Calculated properties

hydroxylated monoclinic ZrO2(-111), with 4.5 bridging OH per nm², reaction Ru(acac)3 → Ru(acac)2* + acac* (Ru(acac)3 = tris(acetylacetonato)ruthenium), 1.33 nm² cell, gas at 10 Pa
functional: transition-state theory on optB88-vdW//r²SCAN+rVV10
remark: r2SCAN+rVV10 missed its lab check on sticking probabilities; a lower, reacted state exists; the product can fall back, so it assumes a further step that takes 1 s; with estimated vibrations
log₁₀ of the net reaction rate per surface site (s⁻¹) at 150 °C, side reactions ignored: 1.1
log₁₀ of the net reaction rate per surface site (s⁻¹) at 250 °C, side reactions ignored: -0.1
log₁₀ of the net reaction rate per surface site (s⁻¹) at 350 °C, side reactions ignored: -2.6
log₁₀ of the net reaction rate per surface site (s⁻¹) at 450 °C, side reactions ignored: -4.8

clean (111) surface of copper, Si(NCO)4 adsorbed, lateral cell area: 0.88 nm²
functional: optB88-vdW//r²SCAN+rVV10
remark: not checked against measurements
E_ads of the molecule (negative = bound): -0.74 eV

bare TaN(100) (cubic, distorted), reaction MoO2Cl2 → MoO2Cl* + Cl* at a full inhibitor layer of aniline (bound by aniline → C6H6N* + ½ H2; 3.9 per nm²), 10 Pa gas pressure, 1.54 nm² cell
functional: transition-state theory on rev-vdW-DF2//r²SCAN+rVV10
remark: not checked against measurements; a surface atom is drawn up, over an unknown barrier; from a constrained structure, not a true saddle; its electronic state is in doubt; the adsorbed precursor is ionized, so this holds only at about one per cell; the ideal slab's distortion is peculiar to this cell; the top may be a constrained point on the way into the layer; with estimated vibrations
log10 of the rate constant from the adsorbed state in s⁻¹ at 400 °C: 5.6

amorphous HfO2 with 6.7 OH per nm², (cyclopentadienyl)tris(dimethylamido)hafnium adsorbed on a full inhibitor layer of 1,2,4-triazole (bound by triazole + OH* → C2H2N3* + H2O; 4.2 per nm²), 1.19 nm² cell
functional: transition-state theory on optB88-vdW//r²SCAN+rVV10
remark: not checked against measurements; one patch of a glass that a learned potential made; with estimated vibrations
common logarithm of k_des in s⁻¹ for the molecularly adsorbed species leaving intact at 150 °C: 11.1

bare TiN(100), reaction Ru(acac)2(CO)2 → Ru(acac)(CO)2* + acac* (Ru(acac)2(CO)2 = bis(acetylacetonato)dicarbonylruthenium), 1.78 nm² cell, gas at 10 Pa
functional: transition-state theory on optB88-vdW//r²SCAN+rVV10
remark: r2SCAN+rVV10 missed its lab check on sticking probabilities; from a constrained structure, not a true saddle; the adsorbed molecule has a nearly broken bond; with estimated vibrations
log₁₀ of the net reaction rate per surface site (s⁻¹) at 150 °C, side reactions ignored: -29.5
log₁₀ of the net reaction rate per surface site (s⁻¹) at 250 °C, side reactions ignored: -21.8
log₁₀ of the net reaction rate per surface site (s⁻¹) at 350 °C, side reactions ignored: -16.6
log₁₀ of the net reaction rate per surface site (s⁻¹) at 450 °C, side reactions ignored: -12.8

clean (110) surface of tungsten, reaction C2H5S* + H2 → EtSH + H* at a full inhibitor layer of ethanethiol (bound by EtSH → C2H5S* + ½ H2; 6.1 per nm²), lateral cell area: 1.48 nm²
functional: optB88-vdW//r²SCAN+rVV10
remark: r2SCAN+rVV10 missed its lab check on layers' densities and losses
ΔE_rxn (separated reactants → separated products): 1.62 eV

bare β-Mo2N(001), HfCl4 adsorbed, lateral cell area: 1.44 nm²
functional: rev-vdW-DF2//r²SCAN+rVV10
remark: not checked against measurements; its electronic state is in doubt; r2SCAN+rVV10's magnetism here may be an artefact; the slab has a lower form
E_ads of the molecule (negative = bound): -3.54 eV

amorphous-like RuO2 layer on Ru(0001) with 3.8 surface OH per nm² (modelling Ru's native oxide), reaction AlMe2(OiPr) → AlMe(OiPr)* + Me* (AlMe2(OiPr) = isopropoxodimethylaluminium), lateral cell area: 1.57 nm²
functional: RPBE//r²SCAN+rVV10
remark: r2SCAN+rVV10 missed its lab check on barriers; a higher saddle may lie on the way; a lower, reacted state exists; a structure isn't fully relaxed; its electronic state is in doubt; one patch of a glass that a learned potential made; the adsorbed molecule has a nearly broken bond; the reference surface relaxed to a lower form
activation energy Ea referenced to the adsorbed state: 0.09 eV

Cu2O(100) with 5.6 bridging OH/nm² standing in for copper's native oxide, carrying the product of the reaction O-H* + MoOCl4 → O-MoOCl3* + HCl, reaction MoOCl3* + H2 → MoHCl3(OH)*, lateral cell area: 1.43 nm²
functional: rev-vdW-DF2//r²SCAN+rVV10
remark: not checked against measurements; the precursor's own reaction is doubtful
activation energy Ea referenced to the adsorbed state: 1.58 eV
transition-state energy referenced to the reactants at infinite separation: 1.48 eV
reaction energy before product desorption, relative to the separated reactants: 0.73 eV

native oxide of tungsten, modeled as amorphous WO3 with 4.1 OH per nm², reaction Mo(PhEt)2 → C16H19Mo* + H* (by C-H scission; Mo(PhEt)2 = bis(ethylbenzene)molybdenum), lateral cell area: 1.46 nm²
functional: r²SCAN+rVV10
remark: this method missed its lab check on barriers; a lower path may exist; one patch of a glass that a learned potential made
transition-state energy referenced to the reactants at infinite separation: 1.91 eV

clean (001) surface of C54-TiSi2, reaction Ru(PhEt)(Et-chd) → Ru(PhEt)* + Et-chd* (with further changes of bonds; Ru(PhEt)(Et-chd) = (1-ethyl-1,4-cyclohexadiene)(ethylbenzene)ruthenium), lateral cell area: 1.57 nm²
functional: RPBE//r²SCAN+rVV10
remark: r2SCAN+rVV10 missed its lab check on barriers; a higher saddle may lie on the way; crowded by its periodic images; other bonds change too; the adsorbed molecule has a nearly broken bond; the saddle may be that of another motion; the slab has a lower form
activation energy Ea referenced to the adsorbed state: 1.51 eV

β-Si3N4(0001) with 6.0 OH and 6.0 NH per nm², carrying the product of O-H* + Ru(cymene)(chd) → O-Ru(cymene)(chd·H)*, reaction Ru(cymene)(chd·H)* + H2 → Ru(chd·H)(H2)* + cymene, lateral cell area: 1.50 nm²
functional: optB88-vdW//r²SCAN+rVV10
remark: not checked against measurements; a lower path may exist; from a constrained structure, not a true saddle; the slab has a lower form
activation energy Ea referenced to the adsorbed state: 1.50 eV
transition-state energy referenced to the reactants at infinite separation: 1.37 eV